Simulation summary

zinc blende indium monophosphide, P-site O paired with P-site O (O_P–O_P), charge +1, spin 1/2, about Cs symmetry, nucleus: P with 4 In at 2.56 to 2.63 Å, 4.46 Å from the atom with the most spin, mean of 2 alike
functional: HSE06
remark: this charge is never the stable one; the isotropic part lacks core polarization
isotropic hfcc a(³¹P): 35.7 MHz
³¹P anisotropic hyperfine coupling constant b (A∥ = a + 2b): 5.29 MHz

zinc blende gallium monophosphide, Ga vacancy paired with P-site Te (V_Ga–Te_P), charge -1, spin 1/2, about Cs symmetry, nucleus: P with 3 Ga at 2.35 Å, with the most spin
functional: HSE06
remark: the isotropic part lacks core polarization
isotropic hfcc a(³¹P): 397 MHz
³¹P anisotropic hyperfine coupling constant b (A∥ = a + 2b): 218 MHz

wurtzite GaN [P63mc], Fe on Ga's site next to P on N's site, charge -1, spin 2, about Cs symmetry, nucleus: P with 3 Ga at 2.20 Å and 1 Fe at 2.25 Å, part of the defect, 2.25 Å from the atom with the most spin
functional: r2SCAN on HSE06 geometries
remark: the isotropic part lacks core polarization
isotropic hfcc a(³¹P): 65.6 MHz
³¹P anisotropic hyperfine coupling constant b (A∥ = a + 2b): 5.19 MHz